First-principles data

[WC] YScPd(001) (Pnma), 16.6 Å film: workfunction = 2.1 eV
[r2SCAN] Mo2CoB2(100) (Immm), 9.4 Å film: workfunction = 4.5 eV
[r2SCAN] Ru2CoCu(11-20) (P-6m2), 6.5 Å film: workfunction = 4.5 eV
[LDA] SrAl2H2, (11-20) film, about 14 Å thick: workfunction = 3.9 eV
[r2SCAN] Au3Ag6In2, (001) film, about 10 Å thick (on the ordered crystal's own axes), with Co for the outermost Ag (remark: doubtful): workfunction = 4.1 eV
[BEEF-vdW] TiMnSb(100) (Pnma), 13.4 Å film (remark: doubtful): workfunction = 3.8 eV
[AM05] YSn3, (111)-oriented slab, about 11 Å thick, with Ga for the outermost Sn: workfunction = 3.5 eV
[HSEsol] IrRhZnSi(110) (F-43m), 6.3 Å film: workfunction = 5.0 eV
[AM05] Ti4SnBiN2(11-20) (P-6m2), 6.4 Å film: workfunction = 3.3 eV
[MS0] Cd6SSe5(100) (Cmmm), 8.4 Å film (remark: doubtful): workfunction = 5.2 eV
[HSE06] AgCu5 (Cmmm), (010) surface, 5.5 Å film: workfunction = 4.4 eV
[HSE06] MgHfZrPd(110) (P4mm), 13.8 Å film: workfunction = 3.9 eV